crystal  system  theory  remark  work function change on adsorption [eV]  highest harmonic wavenumber of the adsorbate [cm-1]
Al(C2H5)3 adsorbed on Al/Rh-terminated RhAl(110) precovered with 15.8 Al per nm²  1.01 nm² cell  rev-vdW-DF2  the surface itself rearranges  -0.16  2994